DFT results

formula	method	μe (AMSET, 600 K) [cm2/V·s]	(S²σ)_max (n-type, T = 600 K, AMSET) [μW/(cm K²)]	S (AMSET, ne = 10¹⁹ cm⁻³, T = 600 K) [μV/K]	maximum n-type thermoelectric figure of merit at 600 K for an assumed κL	electron drift mobility along the second-best axis at T = 600 K from AMSET [cm2/V·s]	inverse electron lifetime due to polar phonons in the impurity-free crystal at 600 K [per ps]
kesterite-type Ag2ZnGeS4	AMSET without the carriers' screening of phonons (r2SCAN's bands fitted to HSE06's, with spin-orbit coupling)	92	4.4	-194	0.22	88	76.9